We ran transition-state theory on r2SCAN+rVV10 on the reaction NH3 → NH2* + H* (dissociative adsorption) on Ru(0001) with a 0.25 ML p(2×2) O overlayer in hcp hollow sites (1.01 nm² surface cell) (remark: this method missed its lab check on barriers) and found that its base-10 logarithm of the rate constant (s⁻¹) at 100 °C, with the adsorbed state as the initial state is -5.7, its base-10 logarithm of the rate constant (s⁻¹) at 200 °C, with the adsorbed state as the initial state is -1.6, its base-10 logarithm of the rate constant (s⁻¹) at 300 °C, with the adsorbed state as the initial state is 1.1 and its base-10 logarithm of the rate constant (s⁻¹) at 400 °C, with the adsorbed state as the initial state is 3.0.